Q: What does SevenNet-0 (machine-learned potential) give for Pd2Ni6Ge7Si [No. 6] (ε_biax = -1% in the (001) plane)?
A: The energy relative to the unstrained structure is 1.020 meV/atom and the average of the two in-plane principal stresses (tension taken as positive) is -1.142 GPa.

Task: estimate the MACE-MPA-0 (machine-learned potential) result for Fe (iron) [No. 139] (ε_biax = +0.8% in the (001) plane) (remark: doubtful).
Answer: energy relative to the unstrained structure 0.368 meV/atom and average of the two in-plane principal stresses (tension taken as positive) 0.642 GPa

Q: What does DFT (PBEsol) give for TaNbAsP [No. 44] (ε_biax = -2.4% in the (100) plane)?
A: The energy relative to the unstrained structure is 19.77 meV/atom and the average of the two in-plane principal stresses (tension taken as positive) is -8.081 GPa.

Task: estimate the EAM (force field) result for W4Mo3 [No. 12] (+1.5% strain along [001], no Poisson relaxation).
Answer: energy relative to the unstrained structure 5.238 meV/atom and σ (uniaxial, tension positive) 6.951 GPa

Q: What does DFT (PBEsol) give for Na4Mg2SeS3 [No. 42] (uniaxially strained by +3% along [010])?
A: The energy relative to the unstrained structure is 2.584 meV/atom and the σ (uniaxial, tension positive) is 1.212 GPa.

Q: What does MACE-MPA-0 (machine-learned potential) give for PtLiSi [No. 216] (ε_biax = +1% in the (001) plane)?
A: The energy relative to the unstrained structure is 0.773 meV/atom and the average of the two in-plane principal stresses (tension taken as positive) is 0.810 GPa.

Task: estimate the GFN1-xTB (tight binding) result for a sheet of ZrS2 (+2% uniaxial strain along a shortest lattice vector).
Answer: energy relative to the unstrained structure 2.344 meV/atom and in-plane uniaxial stress (+ tensile, − compressive) 0.900 N/m

Task: estimate the MEAM (force field) result for L11 PtCu [R-3m] (-1% uniaxial strain along [0001]).
Answer: energy relative to the unstrained structure 0.586 meV/atom and σ (uniaxial, tension positive) -1.352 GPa

Q: What does SevenNet-l3i5 (machine-learned potential) give for Nb4TiN5 [I4/mmm] (-0.5% biaxial strain in the (100) plane)?
A: The energy relative to the unstrained structure is 0.501 meV/atom and the average of the two in-plane principal stresses (tension taken as positive) is -1.460 GPa.

Q: What does MEAM (force field) give for Co3Pd [C2/m] (+1.5% biaxial strain in the (001) plane, other dimensions held)?
A: The energy relative to the unstrained structure is 10.94 meV/atom and the average of the two in-plane principal stresses (tension taken as positive) is 9.061 GPa.

Q: What does PET-OMat-S (machine-learned potential) give for WMoN2 [No. 194] (ε_biax = +0.75% in the (0001) plane)?
A: The energy relative to the unstrained structure is 2.625 meV/atom and the average of the two in-plane principal stresses (tension taken as positive) is 5.448 GPa.

Task: estimate the DFT (PBEsol) result for CsTlAs2F12 [No. 2] (ε_biax = -2.4% in the (001) plane).
Answer: energy relative to the unstrained structure 1.407 meV/atom and average of the two in-plane principal stresses (tension taken as positive) -0.609 GPa